DFT results

transition-state theory on r2SCAN+rVV10 predicts that MoCl5 adsorbed on a full inhibitor layer of butylamine (bound by BuNH2 → C4H10N* + ½ H2; 6.1 per nm²), less one molecule per cell, on clean W(110) (1.48 nm² cell) (remark: not checked against measurements; it binds more strongly between the inhibitors; the adsorbed precursor is ionized, so this holds only at about one per cell; with estimated vibrations) has an Arrhenius Ea for molecular desorption at 400 °C of 1.71 eV, a log10 of the prefactor of molecular desorption in s⁻¹ at 400 °C of 16.8, a 250 °C rate constant for desorption as the intact molecule, as log10(k/s⁻¹) of 0.3, a 400 °C rate constant for desorption as the intact molecule, as log10(k/s⁻¹) of 4.0 and a 550 °C rate constant for desorption as the intact molecule, as log10(k/s⁻¹) of 6.3. transition-state theory on r2SCAN+rVV10 predicts that tricarbonyl(trimethylenemethane)ruthenium adsorbed on a full inhibitor layer of benzotriazole (bound by benzotriazole → C6H5N3*; 1.9 per nm²) on clean Ru(0001) (1.57 nm² cell) (remark: not checked against measurements; with estimated vibrations) has an Arrhenius Ea for molecular desorption at 250 °C of 0.71 eV, a log10 of the prefactor of molecular desorption in s⁻¹ at 250 °C of 17.6, a 150 °C rate constant for desorption as the intact molecule, as log10(k/s⁻¹) of 9.0, a 250 °C rate constant for desorption as the intact molecule, as log10(k/s⁻¹) of 10.7 and a 350 °C rate constant for desorption as the intact molecule, as log10(k/s⁻¹) of 11.8. transition-state theory on r2SCAN+rVV10 gives (cyclopentadienyl)tris(dimethylamido)hafnium adsorbed on a full inhibitor layer of HCOOH (bound by HCOOH + OH* → CHO2* + H2O; 4.1 per nm²), less one molecule per cell, on amorphous SiO2 with 4.1 OH per nm² (1.45 nm² cell) (remark: not checked against measurements; one patch of a glass that a learned potential made; the slab has a lower form; with estimated vibrations) an Arrhenius Ea for molecular desorption at 250 °C of 0.95 eV, a log10 of the prefactor of molecular desorption in s⁻¹ at 250 °C of 19.1, a 150 °C rate constant for desorption as the intact molecule, as log10(k/s⁻¹) of 7.8, a 250 °C rate constant for desorption as the intact molecule, as log10(k/s⁻¹) of 10.0 and a 350 °C rate constant for desorption as the intact molecule, as log10(k/s⁻¹) of 11.4. transition-state theory on HSE06-D3(BJ)//r2SCAN+rVV10 predicts that (cyclopentadienyl)trimethoxohafnium adsorbed on a full inhibitor layer of acetylacetone (enol) (bound by Hacac + NH2* → C5H7O2* + NH3; 3.4 per nm²) on NH2/NH-terminated amorphous Si3N4 (4.3 NH2/nm², 4.3 NH/nm²) (1.16 nm² cell) (remark: not checked against measurements; one patch of a glass that a learned potential made; the slab has a lower form; with estimated vibrations) has an Arrhenius Ea for molecular desorption at 250 °C of 0.76 eV, a 150 °C rate constant for desorption as the intact molecule, as log10(k/s⁻¹) of 9.2, a 250 °C rate constant for desorption as the intact molecule, as log10(k/s⁻¹) of 11.0 and a 350 °C rate constant for desorption as the intact molecule, as log10(k/s⁻¹) of 12.1. transition-state theory on r2SCAN+rVV10 predicts that MoO2Cl2 adsorbed on a full inhibitor layer of CF3COOH (bound by CF3COOH → C2O2F3* + ½ H2; 5.6 per nm²), less one molecule per cell, on bare TiN(100) surface (1.78 nm² cell) (remark: not checked against measurements; with estimated vibrations) has an Arrhenius Ea for molecular desorption at 400 °C of 2.03 eV, a log10 of the prefactor of molecular desorption in s⁻¹ at 400 °C of 19.1, a 250 °C rate constant for desorption as the intact molecule, as log10(k/s⁻¹) of -0.4, a 400 °C rate constant for desorption as the intact molecule, as log10(k/s⁻¹) of 3.9 and a 550 °C rate constant for desorption as the intact molecule, as log10(k/s⁻¹) of 6.7. transition-state theory on rev-vdW-DF2//r2SCAN+rVV10 gives tetrakis(dimethylamido)titanium adsorbed on a full inhibitor layer of (dimethylamino)trimethylsilane (bound by SiMe3(NMe2) + H* → SiC3H9* + C2H7N; 3.4 per nm²), less one molecule per cell, on amorphous TiO2 with 4.1 OH/nm² (1.46 nm² cell) (remark: not checked against measurements; one patch of a glass that a learned potential made; with estimated vibrations) an Arrhenius Ea for molecular desorption at 250 °C of 0.61 eV, a 150 °C rate constant for desorption as the intact molecule, as log10(k/s⁻¹) of 11.5 and a 250 °C rate constant for desorption as the intact molecule, as log10(k/s⁻¹) of 13.0. transition-state theory on ωB97M-V//r2SCAN+rVV10 predicts that tetrakis(ethylmethylamido)hafnium adsorbed on a full inhibitor layer of (dimethylamino)trimethylsilane (bound by SiMe3(NMe2) + H* → SiC3H9* + C2H7N; 2.5 per nm²), less one molecule per cell, on amorphous HfO2 with 6.7 OH per nm² (1.19 nm² cell) (remark: not checked against measurements; crowded by its periodic images; one patch of a glass that a learned potential made; with estimated vibrations) has an Arrhenius Ea for molecular desorption at 250 °C of 1.28 eV, a 150 °C rate constant for desorption as the intact molecule, as log10(k/s⁻¹) of 5.1, a 250 °C rate constant for desorption as the intact molecule, as log10(k/s⁻¹) of 8.1 and a 350 °C rate constant for desorption as the intact molecule, as log10(k/s⁻¹) of 10.0. transition-state theory on rev-vdW-DF2//r2SCAN+rVV10 gives MoCl5 adsorbed on a full inhibitor layer of acetylacetone (enol) (bound by Hacac + OH* → C5H7O2* + H2O; 3.6 per nm²) on amorphous Al2O3 with 7.2 OH per nm² (1.11 nm² cell) (remark: not checked against measurements; one patch of a glass that a learned potential made; the adsorbed precursor is ionized, so this holds only at about one per cell; the slab has a lower form; with estimated vibrations) an Arrhenius Ea for molecular desorption at 400 °C of 0.66 eV, a 250 °C rate constant for desorption as the intact molecule, as log10(k/s⁻¹) of 10.1, a 400 °C rate constant for desorption as the intact molecule, as log10(k/s⁻¹) of 11.6 and a 550 °C rate constant for desorption as the intact molecule, as log10(k/s⁻¹) of 12.5.